compound; space group; system; functional; result
smithsonite (ZnCO3); R-3c, rhombohedral; -; GGA-PBEsol; highest Γ-point phonon frequency of the simulation cell 1404 1/cm
wurtzite ZnO; P6_3mc, hexagonal; -; GGA-PBE; highest Γ-point phonon frequency of the simulation cell 509.9 1/cm
ordered GeSe0.75S0.25; -; sheet; PET-OMAD-S (machine-learned potential); "highest Γ-point phonon frequency of the simulation cell 295.2 1/cm; mixing energy relative to isostructural GeSe and GeS sheets 3.520 meV atom⁻¹"
alpha-BeI2; Ibam; -; PBE+D3(BJ); highest Γ-point phonon frequency of the simulation cell 494.8 1/cm
La4CuPtO8; Cmmm, orthorhombic; -; MACE-MPA-0 (machine-learned potential); "highest Γ-point phonon frequency of the simulation cell 511.6 1/cm; ΔE_mix vs. I4/mmm La2CuO4 and I4/mmm La2PtO4 -26.77 meV atom⁻¹"
Pb4SnSeTeS3; Imm2, orthorhombic; -; PET-MAD-S 1.6 (machine-learned potential); highest Γ-point phonon frequency of the simulation cell 216.2 1/cm
NaSbSe2; C2/m, monoclinic; -; MACE-MPA-0+D3(BJ) (machine-learned potential); highest Γ-point phonon frequency of the simulation cell 200.5 1/cm
Rb2KAsCl5F; I4mm, tetragonal; -; SevenNet-l3i5+D3(BJ) (machine-learned potential); highest Γ-point phonon frequency of the simulation cell 398.3 1/cm
ZrTi2Se6; -; sheet; RPBE; highest Γ-point phonon frequency of the simulation cell 272.6 1/cm
KLiHfN2; P-4m2, tetragonal; -; PET-OMat-S (machine-learned potential); highest Γ-point phonon frequency of the simulation cell 748.7 1/cm
B1 GaN; -; -; GGA-PBEsol; highest Γ-point phonon frequency of the simulation cell 566.7 1/cm
ordered Al0.25Ga0.75P; P-43m, cubic; -; rSCAN; "highest Γ-point phonon frequency of the simulation cell 434.2 1/cm; ΔE_mix vs. F-43m AlP and F-43m GaP 1.905 meV atom⁻¹"
LaY3Al4O12; Im-3m, cubic; -; SevenNet-0+D3(BJ) (machine-learned potential); highest Γ-point phonon frequency of the simulation cell 808.3 1/cm
Na2PdF4; P21/c; -; SevenNet-0 (machine-learned potential); highest Γ-point phonon frequency of the simulation cell 467.6 1/cm
AlGaP2; P-4m2; -; GFN1-xTB (tight binding); "highest Γ-point phonon frequency of the simulation cell 368.5 1/cm; ΔE_mix vs. F-43m GaP and F-43m AlP -46.38 meV atom⁻¹"
KNaSbNbO6; F-43m, cubic; -; RPBE; highest Γ-point phonon frequency of the simulation cell 810.6 1/cm
ordered GaSb0.25As0.75; P-43m, cubic; -; MACE-MPA-0 (machine-learned potential); "highest Γ-point phonon frequency of the simulation cell 235.2 1/cm; ΔE_mix vs. F-43m GaAs and F-43m GaSb 21.42 meV atom⁻¹"
ordered AlSb0.5As0.5; P-4m2, tetragonal; -; GGA-PBEsol; "highest Γ-point phonon frequency of the simulation cell 366.0 1/cm; ΔE_mix vs. F-43m AlSb and F-43m AlAs 33.42 meV atom⁻¹"
PbSi3C3Sn; Pm, monoclinic; -; PET-OMAD-S (machine-learned potential); highest Γ-point phonon frequency of the simulation cell 868.6 1/cm
HfZrSn2O8; Pmm2, orthorhombic; -; r²SCAN; "highest Γ-point phonon frequency of the simulation cell 958.6 1/cm; ΔE_mix vs. Pmma HfSnO4 and Pmma ZrSnO4 0.066 meV atom⁻¹"
ordered HgSe0.5S0.5; P-4m2, tetragonal; -; Stillinger-Weber (force field); "highest Γ-point phonon frequency of the simulation cell 338.2 1/cm; ΔE_mix vs. F-43m HgS and F-43m HgSe 3.658 meV atom⁻¹"
chalcopyrite CuGaS2; I-42d; -; r²SCAN; highest Γ-point phonon frequency of the simulation cell 360.7 1/cm
Sc4O3SeS2; C2, monoclinic; -; r²SCAN; highest Γ-point phonon frequency of the simulation cell 451.0 1/cm
KAu4Ge2; I4/mcm, tetragonal; -; PET-OMAD-S (machine-learned potential); highest Γ-point phonon frequency of the simulation cell 182.9 1/cm